Simulation summary

Si (silicon) in Fd-3m, Mg dopant at an Si lattice site, 1/2⟨110⟩{001} Lomer edge dislocation,, Burgers vector 1/2⟨110⟩, line along ⟨110⟩, glide plane (001), core structure: 5/7 ring, one defect per 15.4 Å of line
functional: r2SCAN
remark: the crystal between the cell's cores is strongly sheared
distance from Mg to its nearest atom (in the bulk, charge -1): 2.51 Å
Löwdin charge of Mg (in the bulk, charge -1): 1.37 e
Hirshfeld moment of Mg (in the bulk, charge -1): 0.10 μB

interstitial Mg atom in amorphous hydrogenated silicon carbonitride, a-SiCN:H, containing 39 at.% H, charge state q = +2, lowest-energy site per supercell, averaged over supercells
functional: r2SCAN
remark: this method missed its lab check; the glass is a bond-switching model
distance from Mg to its nearest atom: 2.03 Å